Simulation summary

OH-terminated m-ZrO2(-111) (4.5 bridging OH nm⁻²), Zr atom (in C5H5Zr; bonded to 5 C, and to 3 O of the surface) of the adsorbed product of the step O-H* + (O)2Zr(C5H5)(NMe2)* → (O)3Zr(C5H5)* + HNMe2 (earlier: ZrCp(NMe2)3 binds at O-H and loses NMe2 as HNMe2, then the grafted group loses NMe2 as HNMe2 to another O-H), surface concentration Γ = 0.75 nm⁻² by HSE06 ΔSCF on r²SCAN+rVV10 geometries (remark: its lab check passed, but had no case like this; the product may have lower forms; less sure for a transition metal in a compound) -> zirconium 3d5/2 core-electron binding energy shift (ΔCEBE) from the same level in the substrate -0.28 eV